We ran PBE on In2AlGaO6 in Cm and found that its calculated band gap is 2.05 eV.

We ran PET-MAD-S 1.6 (machine-learned potential) on NbWSi4 in F222 and found that its bulk modulus is 188 GPa.

We ran PET-OMat-S (machine-learned potential) on ordered Sn0.5Ge1.5Pb in I-4m2 (remark: without LO-TO splitting) and found that its top optical phonon is 199 cm-1.

We ran PBE on Zn2SnGeO6 in R3 and found that its calculated smallest direct gap is 1.746 eV.